DFT results

GdB2C in Cmmm
functional: r²SCAN
largest atomic moment: 6.96 μB
magnetisation: 0.00 T
size of the spin polarisation at Fermi level: 0.0 %
lead of parallel spins over the best other order: -1 meV per magnetic atom

ordered Cd0.75Zn0.25S in P-43m
functional: r2SCANh
calculated band gap: 2.35 eV

Ag3PO4 in Cm
functional: LDA
formation energy: -1.22 eV per atom
experiment: Ag3PO4 (P-43n): formation enthalpy = -988.31 kJ/mol, or -1.2804 eV/atom

LiCaC2N in Cm
functional: r²SCAN
magnetic moment: 0.00 μB per atom

hexagonal Li2O2 in P6_3/mmc
functional: r2SCAN+U
magnetic moment: 0.00 μB per atom

BaSrTiReO6 in P4/nmm
functional: r²SCAN
formation energy: -2.88 eV per atom

TiAs2S5 in C2
functional: HSE06
calculated least direct gap: 0.73 eV

FeRbCl3 in Cmmm
functional: r2SCAN+U+rVV10
density: 3.40 g/cm³
energy above competing phases: 13 meV/atom